Relaxed structures from a DFT study of CH2OH adsorbed on Rh(211) precovered with 1.7 acac per nm²

They can include metastable forms and reference structures, such as a clean host or a free molecule. Learned potentials proposed many of the starting structures, and made any amorphous part.

A slab (C16H24O7Rh120), relaxed in rev-vdW-DF2 with the first 60 atoms held:
167
Lattice="13.4753 0 0 -2.6951 13.2031 0 0 0 25" pbc="T T F"
Rh 6.738 0 6
Rh -0.27 1.32 6
Rh 6.199 2.641 6
Rh -0.808 3.961 6
Rh 5.66 5.281 6
Rh -1.347 6.601 6
Rh 5.121 7.922 6
Rh -1.887 9.242 6
Rh 4.582 10.562 6
Rh -2.426 11.883 6
Rh 2.156 0.44 6.778
Rh 8.624 1.76 6.778
Rh 1.617 3.081 6.778
Rh 8.085 4.401 6.778
Rh 1.078 5.721 6.778
Rh 7.546 7.042 6.778
Rh 0.539 8.362 6.778
Rh 7.007 9.682 6.778
Rh 0 11.002 6.778
Rh 6.468 12.323 6.778
Rh 11.05 0.88 7.556
Rh 4.043 2.2 7.556
Rh 10.511 3.521 7.556
Rh 3.504 4.841 7.556
Rh 9.972 6.161 7.556
Rh 2.965 7.482 7.556
Rh 9.433 8.802 7.556
Rh 2.426 10.122 7.556
Rh 8.894 11.443 7.556
Rh 1.887 12.763 7.556
Rh 0 0 8.334
Rh 6.468 1.32 8.334
Rh -0.539 2.641 8.334
Rh 5.929 3.961 8.334
Rh -1.078 5.281 8.334
Rh 5.39 6.601 8.334
Rh -1.617 7.922 8.334
Rh 4.851 9.242 8.334
Rh -2.156 10.562 8.334
Rh 4.312 11.883 8.334
Rh 8.894 0.44 9.112
Rh 1.887 1.76 9.112
Rh 8.355 3.081 9.112
Rh 1.347 4.401 9.112
Rh 7.816 5.721 9.112
Rh 0.808 7.042 9.112
Rh 7.277 8.362 9.112
Rh 0.27 9.682 9.112
Rh 6.738 11.002 9.112
Rh -0.269 12.323 9.112
Rh 4.312 0.88 9.89
Rh 10.78 2.2 9.89
Rh 3.773 3.521 9.89
Rh 10.241 4.841 9.89
Rh 3.234 6.161 9.89
Rh 9.702 7.482 9.89
Rh 2.695 8.802 9.89
Rh 9.163 10.122 9.89
Rh 2.156 11.443 9.89
Rh 8.624 12.763 9.89
Rh 13.185 1.319 10.647
Rh 6.173 2.641 10.648
Rh 5.648 5.277 10.646
Rh 5.104 7.917 10.643
Rh 11.035 11.877 10.646
Rh 4.022 13.199 10.643
Rh 12.642 3.959 10.658
Rh 12.107 6.594 10.653
Rh 11.561 9.238 10.655
Rh 4.556 10.56 10.65
Rh 2.142 0.439 11.392
Rh 8.593 1.761 11.4
Rh 1.592 3.074 11.4
Rh 8.059 4.403 11.431
Rh 1.056 5.72 11.397
Rh 7.536 7.031 11.414
Rh 0.506 8.355 11.403
Rh 6.986 9.675 11.395
Rh -0.025 10.99 11.409
Rh 6.442 12.322 11.393
Rh 11.045 0.887 12.209
Rh 4.046 2.218 12.233
Rh 10.514 3.51 12.244
Rh 3.507 4.847 12.18
Rh 9.97 6.156 12.203
Rh 2.959 7.481 12.205
Rh 9.437 8.817 12.237
Rh 2.435 10.09 12.225
Rh 8.897 11.45 12.181
Rh 1.891 12.771 12.175
Rh 0.033 0.012 12.995
Rh 6.465 1.32 13.008
Rh -0.531 2.642 13.011
Rh 5.92 3.965 13.022
Rh -1.058 5.287 13.04
Rh 5.412 6.613 12.983
Rh 11.852 7.92 13.021
Rh 4.858 9.239 13.007
Rh 11.312 10.568 13.037
Rh 4.307 11.877 13.029
Rh 8.856 0.433 13.691
Rh 1.905 1.758 13.697
Rh 8.331 3.04 13.692
Rh 1.325 4.396 13.681
Rh 0.783 7.047 13.694
Rh 7.271 8.384 13.682
Rh 0.249 9.673 13.711
Rh 6.707 11.006 13.671
Rh -0.293 12.321 13.696
Rh 7.791 5.73 13.764
Rh 3.246 6.152 14.437
Rh 2.071 11.46 14.448
Rh 8.634 12.756 14.436
Rh 4.301 0.872 14.458
Rh 10.765 2.165 14.486
Rh 3.722 3.53 14.511
Rh 10.185 4.822 14.488
Rh 9.698 7.484 14.451
Rh 2.691 8.781 14.49
Rh 9.106 10.145 14.501
H 6.496 0.642 15.692
O 7.282 5.472 15.829
O 5.674 0.381 16.183
H 0.649 1.485 16.232
H 6.06 8.199 16.192
C 2.913 12.142 16.179
H -0.321 2.987 16.301
H 5.143 6.072 16.333
H 5.055 9.679 16.343
H 3.917 11.714 16.305
O 3.556 4.101 16.446
C 4.101 6.411 16.369
O 9.726 7.131 16.424
O 8.768 10.67 16.428
H 10.446 12.575 16.417
C 9.418 12.954 16.407
C 11.984 1.191 16.499
C 8.005 4.692 16.515
C 9.458 4.711 16.518
C 3.115 5.361 16.513
C 10.255 5.928 16.519
H -1.157 6.52 16.486
C 3.929 7.849 16.48
C 8.386 11.942 16.505
O 10.855 1.83 16.572
O 2.788 8.46 16.566
H 6.28 11.57 16.607
C -0.219 1.972 16.705
H 1.033 4.894 16.674
C 5.189 8.649 16.696
H 9.924 3.86 17.023
H 2.221 11.846 16.982
H 9.448 0.042 17.069
H 6.252 3.61 17.145
H 12.05 4.851 17.089
C 11.655 5.874 17.078
H 1.438 6.596 17.094
C 7.034 12.186 17.119
C 1.77 5.553 17.155
H 7.815 2.726 17.353
C 7.312 3.705 17.413
H -0.023 2.04 17.791
H 5.406 8.671 17.779
H 11.638 6.265 18.111
H 1.845 5.258 18.217
H 7.069 11.867 18.176
H 7.396 4.04 18.461

A slab (C16H24O7Rh120), relaxed in rev-vdW-DF2 with the first 60 atoms held:
167
Lattice="13.4753 0 0 -2.6951 13.2031 0 0 0 25" pbc="T T F"
Rh 6.738 0 6
Rh -0.27 1.32 6
Rh 6.199 2.641 6
Rh -0.808 3.961 6
Rh 5.66 5.281 6
Rh -1.347 6.601 6
Rh 5.121 7.922 6
Rh -1.887 9.242 6
Rh 4.582 10.562 6
Rh -2.426 11.883 6
Rh 2.156 0.44 6.778
Rh 8.624 1.76 6.778
Rh 1.617 3.081 6.778
Rh 8.085 4.401 6.778
Rh 1.078 5.721 6.778
Rh 7.546 7.042 6.778
Rh 0.539 8.362 6.778
Rh 7.007 9.682 6.778
Rh 0 11.002 6.778
Rh 6.468 12.323 6.778
Rh 11.05 0.88 7.556
Rh 4.043 2.2 7.556
Rh 10.511 3.521 7.556
Rh 3.504 4.841 7.556
Rh 9.972 6.161 7.556
Rh 2.965 7.482 7.556
Rh 9.433 8.802 7.556
Rh 2.426 10.122 7.556
Rh 8.894 11.443 7.556
Rh 1.887 12.763 7.556
Rh 0 0 8.334
Rh 6.468 1.32 8.334
Rh -0.539 2.641 8.334
Rh 5.929 3.961 8.334
Rh -1.078 5.281 8.334
Rh 5.39 6.601 8.334
Rh -1.617 7.922 8.334
Rh 4.851 9.242 8.334
Rh -2.156 10.562 8.334
Rh 4.312 11.883 8.334
Rh 8.894 0.44 9.112
Rh 1.887 1.76 9.112
Rh 8.355 3.081 9.112
Rh 1.347 4.401 9.112
Rh 7.816 5.721 9.112
Rh 0.808 7.042 9.112
Rh 7.277 8.362 9.112
Rh 0.27 9.682 9.112
Rh 6.738 11.002 9.112
Rh -0.269 12.323 9.112
Rh 4.312 0.88 9.89
Rh 10.78 2.2 9.89
Rh 3.773 3.521 9.89
Rh 10.241 4.841 9.89
Rh 3.234 6.161 9.89
Rh 9.702 7.482 9.89
Rh 2.695 8.802 9.89
Rh 9.163 10.122 9.89
Rh 2.156 11.443 9.89
Rh 8.624 12.763 9.89
Rh 13.185 1.319 10.647
Rh 6.174 2.642 10.649
Rh 5.648 5.277 10.646
Rh 5.104 7.917 10.643
Rh 4.556 10.561 10.65
Rh 11.035 11.877 10.646
Rh 4.022 13.199 10.643
Rh 12.643 3.959 10.658
Rh 12.107 6.594 10.653
Rh 11.562 9.238 10.655
Rh 2.142 0.44 11.392
Rh 8.594 1.762 11.4
Rh 1.593 3.074 11.4
Rh 8.06 4.404 11.431
Rh 1.057 5.72 11.397
Rh 7.537 7.031 11.414
Rh 0.507 8.354 11.403
Rh 6.985 9.675 11.395
Rh -0.025 10.991 11.409
Rh 6.442 12.322 11.393
Rh 11.046 0.888 12.208
Rh 4.046 2.218 12.233
Rh 10.514 3.51 12.244
Rh 3.507 4.847 12.181
Rh 9.971 6.156 12.204
Rh 2.961 7.479 12.204
Rh 9.437 8.817 12.237
Rh 2.435 10.091 12.223
Rh 8.897 11.45 12.181
Rh 1.892 12.771 12.175
Rh 0.034 0.012 12.995
Rh 6.466 1.32 13.008
Rh -0.53 2.643 13.011
Rh 5.92 3.966 13.023
Rh -1.057 5.287 13.04
Rh 5.413 6.614 12.983
Rh 11.853 7.92 13.02
Rh 4.857 9.24 13.006
Rh 11.313 10.568 13.038
Rh 4.308 11.878 13.029
Rh 8.857 0.434 13.691
Rh 1.905 1.758 13.697
Rh 8.332 3.041 13.692
Rh 1.326 4.397 13.681
Rh 0.784 7.047 13.694
Rh 7.272 8.385 13.681
Rh 0.251 9.672 13.711
Rh 6.707 11.007 13.672
Rh -0.292 12.322 13.696
Rh 7.792 5.73 13.766
Rh 3.252 6.153 14.44
Rh 9.699 7.485 14.45
Rh 2.071 11.459 14.447
Rh 8.635 12.757 14.435
Rh 4.303 0.872 14.459
Rh 10.767 2.166 14.486
Rh 3.723 3.529 14.51
Rh 10.191 4.824 14.486
Rh 2.688 8.781 14.488
Rh 9.106 10.145 14.501
H 6.501 0.635 15.694
O 7.296 5.471 15.836
O 5.678 0.375 16.184
H 0.648 1.507 16.22
H 6.123 8.132 16.21
C 2.915 12.136 16.18
H -0.329 3.004 16.313
H 5.162 6.034 16.329
H 5.144 9.634 16.305
H 3.919 11.705 16.305
O 3.542 4.093 16.446
C 4.126 6.392 16.369
O 9.718 7.145 16.426
O 8.784 10.676 16.429
H 10.454 12.588 16.409
C 9.425 12.963 16.403
C 11.986 1.199 16.497
C 8.025 4.68 16.504
C 9.478 4.723 16.523
C 3.122 5.36 16.515
C 10.26 5.949 16.523
H -1.157 6.562 16.483
C 3.982 7.832 16.482
C 8.397 11.947 16.506
O 10.854 1.833 16.573
O 2.854 8.465 16.562
H 6.294 11.565 16.62
C -0.219 1.984 16.704
H 1.034 4.929 16.688
C 5.254 8.612 16.689
H 9.954 3.876 17.025
H 2.223 11.841 16.982
H 9.456 0.041 17.072
H 6.299 3.515 17.054
H 12.068 4.89 17.087
C 11.662 5.909 17.078
H 1.47 6.622 17.107
C 7.047 12.187 17.126
C 1.785 5.574 17.166
H 7.891 2.704 17.338
C 7.341 3.657 17.369
H -0.016 2.039 17.789
H 5.457 8.664 17.774
H 11.644 6.301 18.11
H 1.861 5.276 18.227
H 7.089 11.873 18.184
H 7.356 4.001 18.418

A slab (C16H24O7Rh120), relaxed in rev-vdW-DF2 with the first 60 atoms held:
167
Lattice="13.4753 0 0 -2.6951 13.2031 0 0 0 25" pbc="T T F"
Rh 6.738 0 6
Rh -0.27 1.32 6
Rh 6.199 2.641 6
Rh -0.808 3.961 6
Rh 5.66 5.281 6
Rh -1.347 6.601 6
Rh 5.121 7.922 6
Rh -1.887 9.242 6
Rh 4.582 10.562 6
Rh -2.426 11.883 6
Rh 2.156 0.44 6.778
Rh 8.624 1.76 6.778
Rh 1.617 3.081 6.778
Rh 8.085 4.401 6.778
Rh 1.078 5.721 6.778
Rh 7.546 7.042 6.778
Rh 0.539 8.362 6.778
Rh 7.007 9.682 6.778
Rh 0 11.002 6.778
Rh 6.468 12.323 6.778
Rh 11.05 0.88 7.556
Rh 4.043 2.2 7.556
Rh 10.511 3.521 7.556
Rh 3.504 4.841 7.556
Rh 9.972 6.161 7.556
Rh 2.965 7.482 7.556
Rh 9.433 8.802 7.556
Rh 2.426 10.122 7.556
Rh 8.894 11.443 7.556
Rh 1.887 12.763 7.556
Rh 0 0 8.334
Rh 6.468 1.32 8.334
Rh -0.539 2.641 8.334
Rh 5.929 3.961 8.334
Rh -1.078 5.281 8.334
Rh 5.39 6.601 8.334
Rh -1.617 7.922 8.334
Rh 4.851 9.242 8.334
Rh -2.156 10.562 8.334
Rh 4.312 11.883 8.334
Rh 8.894 0.44 9.112
Rh 1.887 1.76 9.112
Rh 8.355 3.081 9.112
Rh 1.347 4.401 9.112
Rh 7.816 5.721 9.112
Rh 0.808 7.042 9.112
Rh 7.277 8.362 9.112
Rh 0.27 9.682 9.112
Rh 6.738 11.002 9.112
Rh -0.269 12.323 9.112
Rh 4.312 0.88 9.89
Rh 10.78 2.2 9.89
Rh 3.773 3.521 9.89
Rh 10.241 4.841 9.89
Rh 3.234 6.161 9.89
Rh 9.702 7.482 9.89
Rh 2.695 8.802 9.89
Rh 9.163 10.122 9.89
Rh 2.156 11.443 9.89
Rh 8.624 12.763 9.89
Rh 12.654 3.957 10.645
Rh 12.109 6.598 10.645
Rh 4.567 10.557 10.645
Rh 11.028 11.877 10.646
Rh 4.023 13.2 10.646
Rh 13.183 1.317 10.653
Rh 6.174 2.64 10.656
Rh 5.64 5.275 10.654
Rh 5.092 7.917 10.655
Rh 11.563 9.238 10.651
Rh 2.128 0.44 11.395
Rh 8.597 1.755 11.398
Rh 1.592 3.081 11.429
Rh 8.066 4.399 11.395
Rh 1.067 5.708 11.414
Rh 7.514 7.037 11.404
Rh 0.519 8.354 11.395
Rh 6.979 9.669 11.409
Rh -0.022 11 11.391
Rh 6.456 12.324 11.398
Rh 11.057 0.911 12.215
Rh 4.05 2.189 12.241
Rh 10.515 3.522 12.178
Rh 3.503 4.834 12.203
Rh 9.964 6.173 12.207
Rh 2.966 7.491 12.238
Rh 2.431 10.128 12.181
Rh 8.895 11.447 12.191
Rh 1.888 12.768 12.207
Rh 9.429 8.789 12.256
Rh 6.474 1.322 13.01
Rh 12.928 2.64 13.022
Rh 5.949 3.965 13.037
Rh -1.06 5.294 12.984
Rh 5.383 6.6 13.025
Rh -1.607 7.922 13.009
Rh 4.838 9.245 13.038
Rh -2.134 10.564 13.022
Rh 4.344 11.895 12.995
Rh 10.775 13.2 13.02
Rh 8.908 0.442 13.702
Rh 1.864 1.717 13.685
Rh 8.333 3.071 13.682
Rh 7.79 5.721 13.692
Rh 0.802 7.059 13.682
Rh 7.247 8.351 13.704
Rh 0.245 9.684 13.672
Rh 6.7 10.993 13.693
Rh -0.297 12.317 13.685
Rh 1.321 4.409 13.761
Rh 10.243 4.822 14.425
Rh 9.136 10.119 14.449
Rh 2.173 11.434 14.438
Rh 4.293 0.842 14.483
Rh 10.746 2.198 14.509
Rh 3.708 3.496 14.489
Rh 3.227 6.156 14.457
Rh 9.694 7.458 14.496
Rh 2.639 8.82 14.501
Rh 8.577 12.69 14.47
H -2.261 11.874 15.713
O 0.79 4.147 15.811
C 9.331 11.657 16.116
H 7.699 0.079 16.238
H -0.563 7.123 16.158
H 9.212 10.468 16.24
H 6.761 1.603 16.276
H 12.139 4.861 16.313
O 10.641 2.808 16.442
C 11.081 5.145 16.35
O 3.287 5.764 16.421
O 2.262 9.333 16.424
H 3.972 11.2 16.431
C 2.953 11.602 16.418
C 2.95 3.348 16.503
C 1.494 3.377 16.524
C 10.148 4.049 16.508
C 3.782 4.544 16.514
H 5.858 5.088 16.516
C 10.831 6.577 16.482
H -1.668 8.492 16.537
C 1.9 10.61 16.508
O 10.617 12.052 16.478
C 2.856 13.041 16.503
O 4.439 0.507 16.564
O 9.651 7.112 16.566
H -0.218 10.279 16.596
C 6.841 0.593 16.7
H 8.09 3.487 16.683
C -1.438 7.44 16.75
H 8.628 12.003 16.897
H 0.934 1.396 17.049
H 3.392 2.486 17.011
H 5.543 3.418 17.097
C 5.172 4.451 17.093
H 8.417 5.21 17.087
C 0.549 10.876 17.113
H 0.286 11.939 17.071
C 8.798 4.184 17.154
C 0.78 2.422 17.433
H -0.299 2.624 17.437
H 7.034 0.679 17.784
H -1.166 7.344 17.817
H 5.15 4.831 18.129
H 8.891 3.902 18.218
H 0.571 10.55 18.168
H 1.196 2.45 18.451

A slab (C16H24O7Rh120), relaxed in rev-vdW-DF2 with the first 60 atoms held:
167
Lattice="13.4753 0 0 -2.6951 13.2031 0 0 0 25" pbc="T T F"
Rh 6.738 0 6
Rh -0.27 1.32 6
Rh 6.199 2.641 6
Rh -0.808 3.961 6
Rh 5.66 5.281 6
Rh -1.347 6.601 6
Rh 5.121 7.922 6
Rh -1.887 9.242 6
Rh 4.582 10.562 6
Rh -2.426 11.883 6
Rh 2.156 0.44 6.778
Rh 8.624 1.76 6.778
Rh 1.617 3.081 6.778
Rh 8.085 4.401 6.778
Rh 1.078 5.721 6.778
Rh 7.546 7.042 6.778
Rh 0.539 8.362 6.778
Rh 7.007 9.682 6.778
Rh 0 11.002 6.778
Rh 6.468 12.323 6.778
Rh 11.05 0.88 7.556
Rh 4.043 2.2 7.556
Rh 10.511 3.521 7.556
Rh 3.504 4.841 7.556
Rh 9.972 6.161 7.556
Rh 2.965 7.482 7.556
Rh 9.433 8.802 7.556
Rh 2.426 10.122 7.556
Rh 8.894 11.443 7.556
Rh 1.887 12.763 7.556
Rh 0 0 8.334
Rh 6.468 1.32 8.334
Rh -0.539 2.641 8.334
Rh 5.929 3.961 8.334
Rh -1.078 5.281 8.334
Rh 5.39 6.601 8.334
Rh -1.617 7.922 8.334
Rh 4.851 9.242 8.334
Rh -2.156 10.562 8.334
Rh 4.312 11.883 8.334
Rh 8.894 0.44 9.112
Rh 1.887 1.76 9.112
Rh 8.355 3.081 9.112
Rh 1.347 4.401 9.112
Rh 7.816 5.721 9.112
Rh 0.808 7.042 9.112
Rh 7.277 8.362 9.112
Rh 0.27 9.682 9.112
Rh 6.738 11.002 9.112
Rh -0.269 12.323 9.112
Rh 4.312 0.88 9.89
Rh 10.78 2.2 9.89
Rh 3.773 3.521 9.89
Rh 10.241 4.841 9.89
Rh 3.234 6.161 9.89
Rh 9.702 7.482 9.89
Rh 2.695 8.802 9.89
Rh 9.163 10.122 9.89
Rh 2.156 11.443 9.89
Rh 8.624 12.763 9.89
Rh 13.191 1.316 10.646
Rh 6.177 2.636 10.647
Rh 12.646 3.959 10.647
Rh 5.107 7.916 10.646
Rh 4.565 10.558 10.643
Rh 5.634 5.279 10.656
Rh 12.104 6.601 10.658
Rh 11.568 9.236 10.654
Rh 11.023 11.88 10.656
Rh 4.018 13.201 10.653
Rh 2.131 0.43 11.408
Rh 8.598 1.759 11.393
Rh 1.601 3.083 11.396
Rh 8.059 4.402 11.396
Rh 1.055 5.716 11.398
Rh 7.52 7.044 11.43
Rh 0.519 8.362 11.396
Rh 6.997 9.671 11.413
Rh -0.034 10.998 11.405
Rh 6.449 12.315 11.393
Rh 11.054 0.887 12.181
Rh 4.043 2.206 12.178
Rh 10.506 3.528 12.208
Rh 9.978 6.152 12.244
Rh 2.97 7.482 12.182
Rh 9.431 8.796 12.203
Rh 2.418 10.127 12.205
Rh 8.899 11.457 12.238
Rh 1.899 12.729 12.22
Rh 3.507 4.847 12.255
Rh 13.466 0.008 13.038
Rh 6.462 1.315 13.038
Rh -0.508 2.654 12.998
Rh 5.935 3.954 13.018
Rh -1.07 5.284 13.012
Rh 5.381 6.603 13.021
Rh -1.599 7.931 13.039
Rh 4.871 9.253 12.983
Rh 11.316 10.568 13.026
Rh 4.322 11.88 13.006
Rh 8.863 0.441 13.669
Rh 1.859 1.762 13.695
Rh 8.322 3.074 13.686
Rh 1.348 4.411 13.7
Rh 7.792 5.681 13.686
Rh 0.784 7.04 13.681
Rh 0.243 9.689 13.693
Rh 6.732 11.023 13.681
Rh -0.28 12.328 13.708
Rh 7.25 8.373 13.762
Rh 10.788 2.192 14.434
Rh 3.765 3.503 14.448
Rh 2.698 8.795 14.429
Rh 4.217 0.903 14.467
Rh 10.228 4.807 14.485
Rh 3.181 6.174 14.518
Rh 9.642 7.463 14.489
Rh 9.159 10.124 14.452
Rh 2.162 11.428 14.492
Rh 8.565 12.784 14.502
O 6.727 8.112 15.82
H 0.065 4.144 16.194
H 5.399 11.03 16.167
H -0.905 5.638 16.328
H 4.581 8.809 16.328
O 10.897 0.107 16.427
C 4.617 1.549 16.36
H 12.568 2.014 16.434
C 11.54 2.392 16.415
C 3.526 9.109 16.359
O 9.179 9.766 16.424
H 8.396 1.018 16.546
C 10.509 1.378 16.498
H 5.706 1.617 16.49
C 11.408 3.832 16.497
O 3.056 6.777 16.451
C 7.445 7.331 16.507
C 8.9 7.346 16.513
C 2.578 8.026 16.51
C 9.702 8.56 16.522
H -1.708 9.143 16.505
C 3.298 10.545 16.478
H 4.324 12.436 16.474
O 4.106 2.898 16.582
O 10.279 4.471 16.572
O 2.129 11.105 16.571
C -0.793 4.613 16.703
H 0.51 7.493 16.665
C 4.522 11.389 16.733
H 3.194 2.831 16.922
H 8.87 2.68 17.046
H 9.36 6.491 17.018
H 4.154 0.836 17.061
C 9.144 1.619 17.085
H 7.088 5.311 17.079
H 11.488 7.476 17.109
C 1.224 8.179 17.145
C 11.097 8.501 17.093
H 0.858 9.21 17.075
H 5.662 6.388 17.255
C 6.75 6.32 17.375
H -0.575 4.653 17.786
H 4.775 11.328 17.807
H 9.154 1.282 18.137
H 11.072 8.893 18.125
H 1.303 7.894 18.21
H 7.035 6.454 18.431
